DFT results

According to rVV10, ScGeSbTe₄ [R3m] (remark: without LO-TO splitting) has a maximum zone-center phonon frequency (no LO-TO splitting) of 223 cm^-1.
According to PET-OMat-S (machine-learned potential), Ru₂Ni [I4/mmm] (remark: without LO-TO splitting) has a maximum zone-center phonon frequency (no LO-TO splitting) of 245 cm^-1.